AgCo₅S₈ [#216]; DFT-r2SCAN; elastic constant C11 166 GPa; elastic constant C12 82.6 GPa; elastic constant C44 45.2 GPa
PdCu₂Zn₄ [#139]; DFT-r2SCAN (remark: elastically unstable); elastic constant C11 127 GPa; elastic constant C12 129 GPa; elastic constant C13 110 GPa; elastic constant C33 133 GPa; elastic constant C44 67.4 GPa; elastic constant C66 84.1 GPa
La₆As₂TeSe₃ [#12]; r²SCAN+rVV10; elastic constant C46 -11.9 GPa
Y3Ir2Ga [P4/mmm]; DFT-r2SCAN; elastic constant C11 133 GPa; elastic constant C12 120 GPa; elastic constant C13 82.1 GPa; elastic constant C33 126 GPa; elastic constant C44 52.7 GPa; elastic constant C66 56.0 GPa
CoNiCu2 [R3m]; DFT-r2SCAN; elastic constant C11 336 GPa; elastic constant C12 139 GPa; elastic constant C13 102 GPa; elastic constant C33 330 GPa; elastic constant C44 55.0 GPa; elastic constant C14 33.7 GPa
BiGa₂Al(BO₃)₄ [#5]; DFT-r2SCAN; elastic constant C44 61.9 GPa; elastic constant C55 99.9 GPa; elastic constant C66 93.1 GPa; elastic constant C15 -30.1 GPa; elastic constant C25 -44.4 GPa; elastic constant C35 -38.6 GPa
BaPt₂Al₉ [#141]; DFT-r2SCAN; elastic constant C11 182 GPa; elastic constant C12 77.3 GPa; elastic constant C13 59.7 GPa; elastic constant C33 113 GPa; elastic constant C44 45.8 GPa; elastic constant C66 89.0 GPa
C₇H₅AgN₂ [#14]; r²SCAN+rVV10; elastic constant C46 -0.3 GPa
BaWO4 [P21/m]; DFT-r2SCAN; elastic constant C46 5.8 GPa
CmIr₂ [#227]; DFT-r2SCAN; elastic constant C11 296 GPa; elastic constant C12 164 GPa; elastic constant C44 100 GPa
CuC₁₀N₂H₆I₄Br₂ [#2]; r²SCAN+rVV10; elastic constant C45 -2.7 GPa; elastic constant C46 -3.2 GPa; elastic constant C56 3.0 GPa
PbS₂O₃ [#61]; r²SCAN+rVV10; elastic constant C11 90.1 GPa; elastic constant C12 25.2 GPa; elastic constant C13 18.0 GPa; elastic constant C22 82.1 GPa; elastic constant C23 18.2 GPa; elastic constant C33 89.4 GPa
La₃Y₁₃O₂₄ [#1]; DFT-r2SCAN; elastic constant C24 0.2 GPa; elastic constant C25 -0.1 GPa; elastic constant C26 -9.7 GPa; elastic constant C34 0.0 GPa; elastic constant C35 0.3 GPa; elastic constant C36 9.6 GPa
SrFe2OSe2 [Pmmn]; DFT-r2SCAN; elastic constant C11 97.3 GPa; elastic constant C12 34.2 GPa; elastic constant C13 29.3 GPa; elastic constant C22 88.0 GPa; elastic constant C23 33.7 GPa; elastic constant C33 89.1 GPa
LiLaP4O12 [C2/c]; DFT-r2SCAN; elastic constant C44 36.7 GPa; elastic constant C55 26.4 GPa; elastic constant C66 23.7 GPa; elastic constant C15 8.6 GPa; elastic constant C25 3.9 GPa; elastic constant C35 16.8 GPa
Ti₃NiPt₂Ga₂Al [#38]; DFT-r2SCAN; elastic constant C44 84.6 GPa; elastic constant C55 94.0 GPa; elastic constant C66 93.3 GPa
Co₂(PO₄)Cl [#15]; r²SCAN+U; elastic constant C11 178 GPa; elastic constant C12 90.0 GPa; elastic constant C13 64.0 GPa; elastic constant C22 158 GPa; elastic constant C23 80.7 GPa; elastic constant C33 134 GPa
FeGa₂Se₄ [#82]; DFT-r2SCAN; elastic constant C11 50.1 GPa; elastic constant C12 38.6 GPa; elastic constant C13 33.6 GPa; elastic constant C33 60.0 GPa; elastic constant C44 33.8 GPa; elastic constant C66 28.8 GPa
Pt₂ZnSi₂ [#12]; DFT-r2SCAN; elastic constant C44 51.5 GPa; elastic constant C55 44.6 GPa; elastic constant C66 74.6 GPa; elastic constant C15 14.4 GPa; elastic constant C25 -7.5 GPa; elastic constant C35 -17.9 GPa
CaLaAuTe₃ [#63]; r²SCAN+rVV10; elastic constant C11 85.4 GPa; elastic constant C12 30.0 GPa; elastic constant C13 18.5 GPa; elastic constant C22 65.0 GPa; elastic constant C23 32.0 GPa; elastic constant C33 67.4 GPa
V₃O₄F₂ [#2]; r²SCAN+U; elastic constant C44 82.6 GPa; elastic constant C55 95.8 GPa; elastic constant C66 106 GPa; elastic constant C14 14.8 GPa; elastic constant C15 -27.6 GPa; elastic constant C16 14.5 GPa
HfPN₃ [#15]; DFT-r2SCAN; elastic constant C46 -9.0 GPa
Dy₂MgGe₂ [#127]; DFT-r2SCAN; elastic constant C11 137 GPa; elastic constant C12 44.6 GPa; elastic constant C13 52.5 GPa; elastic constant C33 146 GPa; elastic constant C44 81.3 GPa; elastic constant C66 71.5 GPa
Ag₂SnSeS₂ [#36]; r²SCAN+rVV10; elastic constant C11 66.1 GPa; elastic constant C12 45.8 GPa; elastic constant C13 44.2 GPa; elastic constant C22 66.5 GPa; elastic constant C23 44.9 GPa; elastic constant C33 79.0 GPa
C₁₀H₁₁NO₄ [#2]; r²SCAN+rVV10; elastic constant C24 -0.3 GPa; elastic constant C25 1.5 GPa; elastic constant C26 -0.5 GPa; elastic constant C34 -18.9 GPa; elastic constant C35 17.5 GPa; elastic constant C36 -10.1 GPa
Ca₆GaAl₂ [#71]; DFT-r2SCAN; elastic constant C44 14.2 GPa; elastic constant C55 15.9 GPa; elastic constant C66 21.8 GPa
Ba₂Pt₆ZnSi [#166]; DFT-r2SCAN; elastic constant C11 170 GPa; elastic constant C12 97.3 GPa; elastic constant C13 77.4 GPa; elastic constant C33 147 GPa; elastic constant C44 21.2 GPa; elastic constant C14 -8.3 GPa
TaPd₈Al₂ [#71]; DFT-r2SCAN; elastic constant C11 266 GPa; elastic constant C12 149 GPa; elastic constant C13 151 GPa; elastic constant C22 239 GPa; elastic constant C23 138 GPa; elastic constant C33 248 GPa
MnSn₃S₆ [#11]; DFT-r2SCAN; elastic constant C44 19.2 GPa; elastic constant C55 18.6 GPa; elastic constant C66 22.0 GPa; elastic constant C15 -14.0 GPa; elastic constant C25 -5.5 GPa; elastic constant C35 -3.4 GPa
CaCrSi₂O₆ [#15]; r²SCAN+U (remark: elastically unstable); elastic constant C11 180 GPa; elastic constant C12 84.2 GPa; elastic constant C13 64.5 GPa; elastic constant C22 140 GPa; elastic constant C23 55.8 GPa; elastic constant C33 275 GPa
V₁₂Rh₃Si [#47]; DFT-r2SCAN; elastic constant C44 95.9 GPa; elastic constant C55 97.8 GPa; elastic constant C66 95.2 GPa
BaPd(PO₄)₂ [#12]; DFT-r2SCAN; elastic constant C44 37.2 GPa; elastic constant C55 37.6 GPa; elastic constant C66 42.5 GPa; elastic constant C15 -14.2 GPa; elastic constant C25 -14.3 GPa; elastic constant C35 -20.0 GPa